Simulation summary

| formula | case | theory | sodium–nitrogen distance for the 3 closest nitrogen neighbors [Å] | Na–N bond-stretching stiffness for each of the 3 N atoms closest to Na [eV/Å²] | Na–N distance (4th nearest N atom) [Å] | bond-stretching force constant k between Na and its 4th closest N atom [eV/Å²] |
|---|---|---|---|---|---|---|
| 2H-AlN | sodium substitutional on aluminum, defect charge of -2 | HSE06 | 2.15 | 5.6 | 2.20 | 4.3 |